Formula & Symmetry & System & experimental value & Theory & Remark & Result \\
\hline
Mn5Co & P-62m, No. 189 & - & - & r²SCAN-L & - & reflectance at 589 nm 72.83 %; refractive index n (λ = 589 nm) 4.893; k (589 nm) 6.107; refractive index n (λ = 193 nm) 1.028; k (193 nm) 1.972 \\
krypton & Fm-3m, No. 225 & - & - & PET-MAD-S 1.6+D3(BJ) (machine-learned potential) & - & V/N 47.2 Å³/atom \\
Sc3ZrAu2 & P4/mmm, No. 123 & - & - & MACE-MPA-0 (machine-learned potential) & - & Voigt–Reuss–Hill shear modulus 34.96 GPa; VRH-averaged elastic modulus E 91.01 GPa; single-crystal elastic constant C11 118.7 GPa; single-crystal elastic constant C12 48.52 GPa; single-crystal elastic constant C13 64.19 GPa; single-crystal elastic constant C33 97.44 GPa \\
GaSCl & R3m, No. 160 & - & - & HSE06+D3 & - & V/N 23.9 Å³/atom \\
YHBrI & P-3m1, No. 164 & - & - & G0W0+BSE & - & BSE refractive index at 589 nm 2.297 \\
elemental tantalum & Im-3m, No. 229 & +0.5% biaxial strain in the (111) plane & - & PET-MAD-S 1.6 (machine-learned potential) & - & E(ε) − E(0) 0.578 meV atom⁻¹; mean biaxial stress (tension positive) 0.999 GPa \\
ScGe3BiTe6 & R3m, No. 160 & at 6 GPa & - & r²SCAN+rVV10 & - & volume change -12.00 % \\
Y2Pt6Al & C2/m, No. 12 & - & - & PET-OMat-S (machine-learned potential) & - & E_form -1.09 eV/atom \\
KFeF6 & R-3, No. 148 & on the lattice of KOsF6 & - & DD-r²SCANH & doubtful: the result may have an error that comes from the set-up or the analysis & median of the optical transition energies 9.716 eV \\
cobalt digermanide & P4_2/mnm, No. 136 & +1% biaxial strain in the (001) plane & - & PET-OMat-S (machine-learned potential) & - & E(ε) − E(0) 2.108 meV atom⁻¹; mean biaxial stress (tension positive) 1.940 GPa \\
Na5AgAs2S8 & Pm, No. 6 & -1.5% uniaxial strain along [010] & - & DFT-r2SCAN & - & V/N 25.5 Å³/atom \\
Ga5AlN2As4 & Cm & +3% uniaxial strain along [001], other dimensions held & - & DFT-HSE06 & - & average DOS within approximately ±0.4 eV of the Fermi level 0.020 states/eV per atom \\
titanium(IV) oxide & P6_3/mmc, No. 194 & - & TiO2 (phase not stated): refractive index 2.71 (polymorph); TiO2 (rutile, P42/mnm): electronic permittivity 7.37 (weighted mean over directions), size of the birefringence 0.285 & DFT-PBEsol & - & lowest zone-centre optic mode frequency (negative when imaginary) 20.13 cm⁻¹; average high-frequency dielectric constant 3.209; isotropically averaged refractive index n(λ → ∞) 1.791; birefringence Δn (n_e − n_o) 0.007 \\
La2CoNiCu2Si4 & P4mm & -1.5% biaxial strain in the (110) plane & - & DFT-PBEsol & - & reflectance at 589 nm 48.12 %; refractive index n (λ = 589 nm) 2.552; k (589 nm) 2.657; refractive index n (λ = 193 nm) 1.843; k (193 nm) 2.171 \\
ZrW2SeS5 & Cm & on the lattice of ZrHf2SeS5 & - & r²SCAN+rVV10 & - & average nearest-neighbor distance 2.438 Å; mean W-site bond distance (CN = 6) 2.505 Å \\
InB3P4 & P-4m2, No. 115 & - & - & r²SCAN+rVV10 & doubtful: it includes the strain energy of another functional's geometry & E_form -0.19 eV/atom \\